We ran PBEsol+SOC on a nickel substitutional on boron in tetragonal AlBCu2Se4 (I-4, tetragonal) (1-in-4 replacement) (remark: doubtful: the moment doesn't fit the electron count, so bands are partly filled on this k-mesh) and found that its M_tot per cell is 1.591 μ_B, its highest spin magnetic moment among all atomic sites is 0.714 μ_B and its magnitude of the largest atomic orbital magnetic moment is 0.103 μ_B.
We ran rigid-ion Morse (force field) on tetragonal CaO12Sr3Zr4 (P-42m, tetragonal) and found that its Γ-point frequency of the computational cell's topmost phonon branch is 948.0 cm^-1.
When Y substituting for Ba (8-fold site) in Ba3Zn2Sn2 (C2/m) (1 in 12) is calculated with PBEsol, the substitution energy is 0.1 eV.
When monoclinic Ge2HfO7Sn (C2, monoclinic) is calculated with evGW0@r2SCAN, the calculated largest energy gap near the Fermi level is 4.736 eV and the calculated ε(lowest unoccupied) − ε(highest occupied) is 4.736 eV.
When Ti3Rh2Pt2 (C2/m) is calculated with r2SCAN, the N(E) within ~0.2 eV of E_F is 0.713 states/eV per atom.
When the (0001) hexagonal Au3BaBi3 surface (P6_3/m, hexagonal) (thickness t = 9.6 Å) is calculated with HSE06 (remark: doubtful: it includes the strain energy of another functional's geometry), the γ_surf is 0.5 J/m2.
We ran PBEsol on orthorhombic MgSe2Zn (Cmmm, orthorhombic) and found that its bulk modulus K is 51 GPa.
We ran OFR2 on a neutral germanium vacancy defect (site 14 of 15) in rhombohedral Ge15Sn (R3m, rhombohedral) (in the tin-rich limit, using a cell of 48 atoms) (remark: doubtful: it includes the strain energy of another functional's geometry) and found that its defect formation energy is 2.7 eV.
When a chlorine substitutional on selenium in trigonal Pb5S5SeSn (P3m1, trigonal) (1-in-4 replacement) is calculated with PBEsol (remark: doubtful), the substitution energy is -0.5 eV.
We ran r2SCAN on a neutral Ge vacancy (site 2 of 5) in Ti4GaGe7 (C2) (48-atom cell) and found that its maximum host-atom displacement is 0.159 Å.
When tetragonal GaRh4Sc2Zn (P4/mmm, tetragonal) is calculated with PBEsol, the N(E) within ~0.4 eV of E_F is 0.340 states/eV per atom.
When the (11-20) trigonal Co6NiPd surface (P3m1, trigonal) (thickness t = 3.8 Å) is calculated with HSEsol (remark: doubtful: the run may have ended in a false, metastable or unconverged electronic or spin state), the electron work function is 4.2 eV.
When the (100) surface of Cd3Hg2S5 (Imm2) (8.3 Å film) is calculated with r2SCAN, the average nearest-neighbor distance ⟨d_NN⟩ is 2.485 Å, the film thickness measured between the outermost atomic centers is 6.739 Å and the shortest interatomic distance is 2.472 Å.
We ran PBEsol on AgPtCuAl5 (Cmcm) and found that its E_form is -0.2 eV atom⁻¹.
We ran SCAN+rVV10 on the (010) monoclinic N2Sc4Se3 surface (C2/m, monoclinic) (thickness t = 7.3 Å) and found that its ionization potential (IP) is 5.1 eV.
We ran r2SCAN on a zinc substitutional on gallium in tetragonal AlGaIn2Sb4 (P-4m2, tetragonal) (1-in-4 replacement) and found that its a-axis lattice constant is 4.469 Å, its c-axis lattice parameter is 25.61 Å, its mean dopant–neighbour distance over the 4 closest atoms is 2.658 Å and its volume change per atom is -0.303 %.